Calculated properties

Within PET-MAD-S 1.6 (machine-learned potential), Cd<sub>3</sub>Pd in Pm-3m, cubic is found to have an arithmetic mean of the Voigt and Reuss shear moduli of 23.72 GPa, an aggregate Young's modulus Y (VRH) of 65.07 GPa, an elastic stiffness constant C<sub>11</sub> of 105.5 GPa, an elastic stiffness constant C<sub>12</sub> of 74.19 GPa, an elastic stiffness constant C<sub>44</sub> of 31.33 GPa and a ν<sub>H</sub> of 0.372.
Within MACE-MPA-0 (machine-learned potential), In6P2NAs3 in P31m is found to have an arithmetic mean of the Voigt and Reuss shear moduli of 23.23 GPa, an aggregate Young's modulus Y (VRH) of 61.93 GPa, an elastic stiffness constant C<sub>11</sub> of 95.43 GPa, an elastic stiffness constant C<sub>12</sub> of 52.18 GPa, an elastic stiffness constant C<sub>13</sub> of 37.10 GPa and an elastic stiffness constant C<sub>33</sub> of 112.0 GPa.
Within PET-OMat-S (machine-learned potential), Ba2RuTaO6 in P4/mmm is found to have an arithmetic mean of the Voigt and Reuss shear moduli of 87.65 GPa, an aggregate Young's modulus Y (VRH) of 221.9 GPa, an elastic stiffness constant C<sub>11</sub> of 292.4 GPa, an elastic stiffness constant C<sub>12</sub> of 118.5 GPa, an elastic stiffness constant C<sub>13</sub> of 78.35 GPa and an elastic stiffness constant C<sub>33</sub> of 289.4 GPa.
Within MACE-MPA-0 (machine-learned potential), In2GaSb2P in Imm2 is found to have an arithmetic mean of the Voigt and Reuss shear moduli of 21.37 GPa, an aggregate Young's modulus Y (VRH) of 55.94 GPa, a ν<sub>H</sub> of 0.309, a hardness (Vickers, empirical estimate) of 3.227 GPa, a longitudinal sound velocity v<sub>l</sub> (polycrystalline) of 3.853 km s⁻¹ and a shear sound speed (polycrystalline) of 2.026 km s⁻¹.
Within PET-OMAD-S (machine-learned potential), PtMgPb in Imma is found to have an arithmetic mean of the Voigt and Reuss shear moduli of 33.43 GPa, an aggregate Young's modulus Y (VRH) of 87.20 GPa, a ν<sub>H</sub> of 0.304, a longitudinal sound velocity v<sub>l</sub> (polycrystalline) of 3.199 km s⁻¹, a shear sound speed (polycrystalline) of 1.697 km s⁻¹ and an elastic Debye temperature θ<sub>D</sub> of 206.8 K.
O<sub>4</sub>SiTi in I-4, tetragonal was studied in rigid-ion Morse (force field), where its arithmetic mean of the Voigt and Reuss shear moduli equals 34.39 GPa, its aggregate Young's modulus Y (VRH) equals 93.33 GPa, its elastic stiffness constant C<sub>11</sub> equals 132.7 GPa, its elastic stiffness constant C<sub>12</sub> equals 96.50 GPa, its elastic stiffness constant C<sub>44</sub> equals 52.79 GPa and its ν<sub>H</sub> equals 0.357.
Within SevenNet-0+D3(BJ) (machine-learned potential), CdMgSe<sub>2</sub> in R3m, rhombohedral (constrained to the MgCdS<sub>2</sub> lattice) is found to have an arithmetic mean of the Voigt and Reuss shear moduli of 7.07 GPa, an aggregate Young's modulus Y (VRH) of 20.69 GPa, an elastic stiffness constant C<sub>11</sub> of 106.7 GPa, an elastic stiffness constant C<sub>12</sub> of 87.37 GPa, an elastic stiffness constant C<sub>13</sub> of 83.27 GPa and an elastic stiffness constant C<sub>33</sub> of 110.7 GPa.
Within PBE+D4, KF in Fm-3m is found to have an arithmetic mean of the Voigt and Reuss shear moduli of 17.28 GPa, an aggregate Young's modulus Y (VRH) of 43.71 GPa, an elastic stiffness constant C<sub>11</sub> of 65.48 GPa, an elastic stiffness constant C<sub>12</sub> of 13.75 GPa and an elastic stiffness constant C<sub>44</sub> of 13.12 GPa. Measurements on KF (Fm-3m) find a shear modulus of 16 GPa, a Young's modulus of 41 GPa, a C11 of 65.6 GPa (single crystal, 300 K), a C12 of 14.6 GPa (single crystal, 300 K) and a C44 of 12.5 GPa (rocksalt).
BaIn<sub>6</sub>Zr in P4/mmm, tetragonal was studied in PET-MAD-S 1.6 (machine-learned potential), where its arithmetic mean of the Voigt and Reuss shear moduli equals 24.66 GPa, its aggregate Young's modulus Y (VRH) equals 63.30 GPa, its elastic stiffness constant C<sub>11</sub> equals 69.56 GPa, its elastic stiffness constant C<sub>12</sub> equals 39.51 GPa, its elastic stiffness constant C<sub>13</sub> equals 34.07 GPa and its elastic stiffness constant C<sub>33</sub> equals 84.81 GPa.
Pb<sub>3</sub>S<sub>2</sub>Se in I4/mmm, tetragonal was studied in PET-OMAD-S (machine-learned potential), where its arithmetic mean of the Voigt and Reuss shear moduli equals 23.88 GPa, its aggregate Young's modulus Y (VRH) equals 62.01 GPa, its elastic stiffness constant C<sub>11</sub> equals 83.05 GPa, its elastic stiffness constant C<sub>12</sub> equals 59.77 GPa, its elastic stiffness constant C<sub>13</sub> equals 11.12 GPa and its elastic stiffness constant C<sub>33</sub> equals 131.3 GPa.
Co<sub>2</sub>NiPt in Cmmm, orthorhombic was studied in EAM (force field), where its arithmetic mean of the Voigt and Reuss shear moduli equals 60.55 GPa, its aggregate Young's modulus Y (VRH) equals 164.6 GPa, its ν<sub>H</sub> equals 0.360, its longitudinal sound velocity v<sub>l</sub> (polycrystalline) equals 4.587 km s⁻¹, its shear sound speed (polycrystalline) equals 2.148 km s⁻¹ and its elastic Debye temperature θ<sub>D</sub> equals 316.6 K.
Bi<sub>2</sub>O<sub>2</sub>Se in I4/mmm, tetragonal was studied in LDA, where its arithmetic mean of the Voigt and Reuss shear moduli equals 38.48 GPa, its aggregate Young's modulus Y (VRH) equals 101.6 GPa, its elastic stiffness constant C<sub>11</sub> equals 174.0 GPa, its elastic stiffness constant C<sub>12</sub> equals 84.61 GPa and its elastic stiffness constant C<sub>13</sub> equals 52.57 GPa. As measured, it has a Young's modulus of 59.9 GPa.